- MgNd2Ni2 [P4/mbm], (100) surface, 3.7 Å film: PBEsol+SOC (remark: doubtful: differences from other cells or methods may come from unequal k-meshes, smearings or other settings) maximum absolute local orbital moment 2.390 μB
- Ba-Rh-Ni compound Ba2RhNi2 [R-3m], (10-10) facet, 3.7-Å-thick slab: PBEsol+SOC maximum absolute local orbital moment 0.020 μB
- NpI3 [Cmcm]: rVV10+SOC (remark: doubtful: the cells may be in different spin or electronic states, so their differences needn't come from the stated change) maximum absolute local orbital moment 3.017 μB
- Ba3SrTa2O9 (barium strontium tantalum oxide) [P63/m], neutral Ta-site vacancy (V_Ta), 30-site supercell: PBEsol+SOC maximum absolute local orbital moment 0.001 μB
- ordered Hf0.5Ti0.5GeO4 [Imm2], neutral H at an interstitial site (H_i), 24-site supercell: PBEsol+SOC (remark: doubtful) maximum absolute local orbital moment 0.002 μB
- RbErO2 (rubidium erbium oxide) [R-3m], (11-20) facet, 3.4-Å-thick slab: r²SCAN+SOC (remark: doubtful: the cells may be in different spin or electronic states, so their differences needn't come from the stated change) maximum absolute local orbital moment 0.952 μB